{"compound": "Ge₆SiO₈", "space_group": "P6₃mc, no. 186", "method": "DFT-r2SCAN", "remark": "doubtful: it includes the strain energy of another functional's geometry", "ΔH_f [eV/atom]": -1.56}
{"compound": "YCu2GaO4", "space_group": "P-3m1", "method": "DFT-PBEsol", "remark": "without LO-TO splitting", "highest optical phonon frequency at Γ [cm-1]": 733}
{"compound": "Sn₆SiO₈", "space_group": "P6₃mc, no. 186", "method": "DFT-r2SCAN", "theoretical lowest direct bandgap [eV]": 1.967}
{"compound": "PdNi₃SiGe₃", "space_group": "Pm, no. 6", "system": "shear strain of +2.25% between the [001] and [010] directions", "method": "PET-OMat-S (machine-learned potential)", "ΔE vs. the undeformed cell [meV atom⁻¹]": 1.473, "τ [GPa]": 1.486}
{"compound": "anatase TiO₂", "space_group": "I4₁/amd, no. 141", "system": "under biaxial strain of -3% in the (110) plane", "method": "GW (G₀W₀@PBE)", "theoretical band gap [eV]": 3.43, "experimental value": "unstrained TiO2 (anatase, I41/amd): band gap = 3.2 eV (bulk value)"}
{"compound": "WTeSe", "system": "isolated sheet", "method": "DFT-HSE06", "EA [eV]": 3.49}
{"compound": "Sc2InN3", "space_group": "Immm", "system": "+2.4% biaxial strain in the (001) plane", "method": "PET-OMAD-S (machine-learned potential)", "cell volume per atom [Å³ per atom]": 12.0}
{"compound": "KAgTe", "space_group": "P4/nmm, no. 129", "method": "HSE03", "theoretical lowest direct bandgap [eV]": 1.439}
{"compound": "Ta₃VSe₁₀", "space_group": "Cm, no. 8", "method": "r2SCAN+rVV10", "theoretical band gap [eV]": 0.00}
{"compound": "Hf₃TiN₄", "space_group": "Cmmm, no. 65", "method": "DFT (LDA)", "near-Fermi-level density of states (DOS, window half-width ≈ 0.2 eV) [states/eV per atom]": 0.357}
{"compound": "CdSnO2", "space_group": "I4mm", "method": "MACE-MPA-0 (machine-learned potential)", "cell volume per atom [Å³ per atom]": 18.8}
{"compound": "Sr₂BiTaO₆", "space_group": "Amm2, no. 38", "system": "pressurized to 1.5 GPa", "method": "DFT-PBE", "theoretical lowest direct bandgap [eV]": 1.723}
{"compound": "CdZnTe₂", "space_group": "R3̄m, no. 166", "method": "DFT-PBEsol", "cell volume per atom [Å³ per atom]": 24.6}
{"compound": "Gd₂Pt₆Al₃", "space_group": "R3̄c, no. 167", "method": "PBE+U", "cell length a [Å]": 8.115, "unit-cell edge length c [Å]": 21.36}
{"compound": "Ti₂MnFe", "space_group": "P4/mmm, no. 123", "method": "SevenNet-l3i5 (machine-learned potential)", "ΔH_f [eV/atom]": -0.47}
{"compound": "Ga₃Al₂P₄As", "space_group": "Cm, no. 8", "system": "uniaxial [001] strain of +3%", "method": "DFT-PBE", "theoretical band gap [eV]": 1.35}
{"compound": "AlPS₄", "space_group": "P4̄2c, no. 112", "method": "PBE+D3(BJ)", "ΔH_f [eV/atom]": -0.66}
{"compound": "La₂AsO₂", "space_group": "I4/mmm, no. 139", "method": "SevenNet-l3i5 (machine-learned potential)", "frequency of the lowest Γ-point optical mode (negative values denote imaginary frequencies) [cm-1]": 84.05}
{"compound": "Ag₃Cl₂F", "space_group": "I4/mmm, no. 139", "method": "MS2", "ΔH_f [eV/atom]": -0.50}
{"compound": "IrAuGe₂", "space_group": "Pmn2₁, no. 31", "method": "DFT-PBE", "ΔH_f [eV/atom]": -0.06}
{"compound": "CdZnNbVO7", "space_group": "P1", "system": "-3% biaxial strain in the (001) plane", "method": "DFT-PBE", "ΔE vs. the undeformed cell [meV atom⁻¹]": 11.98, "average in-plane stress (tensile positive) [GPa]": -4.412}
{"compound": "Sr₂RuO₂S₂", "space_group": "I4/mmm, no. 139", "system": "under biaxial strain of +1.5% in the (110) plane, other dimensions fixed", "method": "WC", "magnetization M [μ_B/atom]": 0.28}
{"compound": "β-MgCl₂", "space_group": "P3̄m1, no. 164", "method": "PBE+D3(BJ)", "static dielectric constant": 5.4}
{"compound": "NaInRe₂O₈", "space_group": "I4̄, no. 82", "method": "SevenNet-l3i5 (machine-learned potential)", "remark": "without LO-TO splitting", "highest optical phonon frequency at Γ [cm-1]": 931}